First-principles data

r²SCAN gives stannite Ag2CoSnS4 ((100) biaxial strain, ε = +0.8%) a net magnetization of 0.00 μ_B/atom.
HSE predicts that Al1 As2 In3 P2 in Amm2 (+1.5% uniaxial deformation along [001], cell otherwise fixed) has a computed smallest direct gap of 1.172 eV, a strain energy of 1.766 meV/atom and a uniaxial stress (+ tensile, − compressive) of 1.467 GPa.
SevenNet-l3i5 (machine-learned potential) gives MnSiAl in P42/mmc (remark: without LO-TO splitting) a highest Γ-point phonon frequency of 447 cm⁻¹.
r²SCAN predicts that AgInSe in Cmcm (on the lattice of KInSe) (remark: without LO-TO splitting) has a highest Γ-point phonon frequency of 180 cm⁻¹.
AM05 predicts that Hf2 Sb3 Sn1 in P-4m2 has a mean atomic volume of 23.1 Å3/atom.
r²SCAN gives Cs1 Sb1 Zn1 in P6_3/mmc (remark: doubtful) a lattice thermal conductivity in the c direction at 300 K of 1.260 W/(m·K).
r²SCAN gives Al2 Bi1 Ga3 P4 in R3m a heat of formation of -0.43 eV per atom.
GGA-PBEsol gives Al1 Fe2 Ga3 O8 in R-3m (remark: not the ground state) a heat of formation of -1.82 eV per atom.